Computed values

CrZnTe2 (space group R-3m), (11-20) surface, 3.9 Å film by PBEsol (remark: not the ground state) → density of states within about 0.2 eV of the Fermi level 0.397 states/eV per atom, spin polarisation near the Fermi level 99.97 %, largest spin moment on one atom 3.393 μB
intermetallic NiAl₂ (space group #71) by LDA → density of states within about 0.2 eV of the Fermi level 0.262 states/eV per atom, mean Fermi velocity 7.710 10⁵ m/s
intermetallic RhCoAl₂(110) surface (space group #123), 6.2 Å thin film by PBE → density of states within about 0.2 eV of the Fermi level 0.564 states/eV per atom, spin polarisation near the Fermi level -17.90 %, largest spin moment on one atom 0.442 μB
hcp Lu(0001) surface, 13.4 Å thin film by PBEsol → density of states within about 0.2 eV of the Fermi level 2.214 states/eV per atom
TiMoTe₄ (titanium molybdenum telluride) (space group #31), 2D slab, 1-layer by r²SCAN+rVV10 → density of states within about 0.2 eV of the Fermi level 0.723 states/eV per atom
ε-AuSn₂(100) surface, 6.9 Å thin film by LDA → density of states within about 0.2 eV of the Fermi level 0.460 states/eV per atom
WTiN₂ (tungsten titanium nitride) (space group #164), (101̄0) surface plane, 7.4 Å thin film by PBEsol → density of states within about 0.2 eV of the Fermi level 0.534 states/eV per atom
NbP (space group P-6m2), (11-20) surface, 6.7 Å film by PBEsol → density of states within about 0.2 eV of the Fermi level 0.649 states/eV per atom
fluorite-type PtAl₂ by PBEsol → density of states within about 0.2 eV of the Fermi level 0.393 states/eV per atom, mean Fermi velocity 9.889 10⁵ m/s
2H-NbS₂ (space group #194) by LDA → density of states within about 0.2 eV of the Fermi level 0.872 states/eV per atom
FeB-type TiSi(001) surface, 10.0 Å thin film by PBE → density of states within about 0.2 eV of the Fermi level 0.873 states/eV per atom
Hf2ZrSe3Te3 (space group Cm), sheet, 1 layer by PBEsol → density of states within about 0.2 eV of the Fermi level 0.201 states/eV per atom